Q: What does DFT (LDA) give for zinc-blende aluminum monophosphide in F-43m (uniaxial strain ∥ [111]: +3.6%)?
A: The lowest zone-centre optic mode frequency (negative when imaginary) is 420.2 cm^-1, the ε_∞ (isotropic average) is 8.410, the directionally averaged long-wavelength refractive index is 2.900 and the n_e − n_o is 0.054.
Experimentally, unstrained AlP (F-43m) has an electronic permittivity of 7.54. Experimentally, unstrained AlP (zincblende, F-43m) has a refractive index of 3 (at 500 nm).

Q: What does DFT-r2SCAN give for LaAl2Si2 in P-3m1 (+2% biaxial strain in the (0001) plane)?
A: The lowest zone-centre optic mode frequency (negative when imaginary) is 130.6 cm^-1.

Q: What does r²SCAN+D3(BJ) give for ZrPt2S5Se in P3m1 (with the lattice vectors of TiPt2S5Se)?
A: The lowest zone-centre optic mode frequency (negative when imaginary) is 30.80 cm^-1.

Q: What does DFT-PBEsol give for Ag6N2O6SeS in R3?
A: The lowest zone-centre optic mode frequency (negative when imaginary) is 46.63 cm^-1.